First-principles data

Compound, Space group, Case, Method, Remark, Result, expt.
CaGa3, Pm-3m, -, GGA-PBEsol, -, "elastic stiffness c44 41.48 GPa; direction-averaged Drude plasma frequency 7.513 eV; product of resistivity and electron mean free path, averaged over directions 9.065 10⁻¹⁶ Ω m²; Poisson's ratio from the Hill-averaged bulk and shear moduli 0.205; polycrystalline P-wave velocity 4.353 km s⁻¹; transverse wave speed c_T in a polycrystalline solid 2.652 km s⁻¹", -
La-Fe-Al compound LaFe2Al, "R-3m, rhombohedral", -, r2SCAN meta-GGA, -, total magnetic moment per atom 0.97 Bohr magnetons per atom, -
Y4Se3SCl4, Fmm2, -, DSH, -, calculated energy band gap 4.21 eV, -
ordered AlP0.25As0.75, "Amm2, orthorhombic", at 6 GPa, GGA-PBEsol, -, "frequency of the lowest Γ-point optical mode (negative values denote imaginary frequencies) 60.25 cm-1; lattice thermal conductivity at 300 K, averaged over x, y and z 37.27 W/m·K; orientation-averaged phonon thermal conductivity at 300 K for isotopically pure material 37.27 W/m·K", -
wurtzite-kesterite Ag2ZnSnS4, -, -, GGA-PBEsol, -, electron band mass 0.09 mₑ, -
Sr-Hg-In compound SrHg2In2, "I4/mmm, tetragonal", -, OFR2, -, N(E) within ~0.2 eV of E_F 0.365 states/eV per atom, -
Ti-Co-Cu compound Ti4Co3Cu, "Pmmm, orthorhombic", -, WC, doubtful: the result may owe much to the strain of another method's geometry, maximum atom-resolved spin moment 0.719 μ_B, -
cesium strontium iodide (CsSrI3), "Cmcm, orthorhombic", -, HSE06 hybrid DFT, -, frequency of the lowest Γ-point optical mode (negative values denote imaginary frequencies) 24.17 cm-1, -
indium nitride (InN), "F-43m, cubic", +0.8% (001) biaxial strain, optB88-vdW, -, strain energy 0.716 meV/atom; direction-averaged in-plane stress σ_ip (positive for tension) 0.976 GPa, -
In3Ga4PAs6, "Cm, monoclinic", -, PET-OMat-S (machine-learned potential), -, frequency of the lowest Γ-point optical mode (negative values denote imaginary frequencies) 44.87 cm-1, -
SrPbFeTaO6, "F-43m, cubic", -, vdW-DF, not the ground state, total magnetic moment per atom 0.50 Bohr magnetons per atom, -
francium lithium sulfide (FrLi3S2), "P-3m1, trigonal", -2% (10-10) biaxial strain, GGA-PBEsol, -, strain energy 1.020 meV/atom; direction-averaged in-plane stress σ_ip (positive for tension) -0.258 GPa, -
barium lanthanum sulfide (Ba2LaS3), "P-3m1, trigonal", same cell size and shape as Ca2LaS3, HSE06 hybrid DFT, -, frequency of the lowest Γ-point optical mode (negative values denote imaginary frequencies) 109.4 cm-1, -
zirconium niobium tungsten carbide (ZrNbW2C2), "Pm, monoclinic", -, PBEsol+DMFT, -, maximum PM-phase persistent d-shell moment 0.000 μ_B; largest unscreened (instantaneous) d-shell local moment 1.682 μ_B; quasiparticle mass enhancement 1.020, -
ordered Rb0.5K0.5AuC2, "I4/mmm, tetragonal", -, GGA-PBEsol, doubtful, electron band mass 0.46 mₑ, -
Ta-V compound Ta2V5, "I4/mmm, tetragonal", -, GGA-PBEsol, -, frequency of the lowest Γ-point optical mode (negative values denote imaginary frequencies) 48.25 cm-1, -
Y2AuAg, Amm2, -, r2SCAN meta-GGA, -, theoretical density 8.287 g cm⁻³; average nearest-neighbor distance ⟨d_NN⟩ 3.010 angstrom; unit-cell parameter a 4.708 angstrom; cell parameter along the b axis 3.754 angstrom; cell length c 10.95 angstrom; Au-site bond length averaged over the 9 nearest neighbours 3.047 angstrom, -
CsCl-type CoFe, -, -, HISS, -, N(E) within ~0.2 eV of E_F 0.117 states/eV per atom; degree of spin polarisation around E_F 92.35 %; maximum atom-resolved spin moment 3.415 μ_B, "ordered moment 2.9 μB (for Fe, ordered alloy, neutron diffraction and magnetometer)"
cinnabar-type CdTe, "P3_121, trigonal", -0.5% axial strain in the [1-100] direction, HSE06 hybrid DFT, -, frequency of the lowest Γ-point optical mode (negative values denote imaginary frequencies) 22.38 cm-1, -
CsMg4PAs2, "P4/mmm, tetragonal", -, vdW-DF3-opt1, -, harmonic mean of the directional hole effective masses 0.538 mₑ; VRH shear modulus G 22.76 GPa; Hill Young's modulus E_H 55.06 GPa; elastic stiffness c11 84.69 GPa; elastic stiffness c12 16.17 GPa, -
ordered Si0.25Ge0.75, "I-42d, tetragonal", -, DFT-LDA, -, volume 21.2 Å^3/atom, -
ordered Ca3Mg0.5Cd1.5In0.5Ga0.5, "I4mm, tetragonal", -, SevenNet-l3i5 (machine-learned potential), -, Debye temperature from elastic constants 210.6 K, -
ordered Zn0.5Hg0.5Se0.5Te0.5, "Cm, monoclinic", -, HISS, -, volume 28.5 Å^3/atom, -
Ta2CrFe, Fm-3m, -, r2SCAN meta-GGA, -, volume 14.2 Å^3/atom, -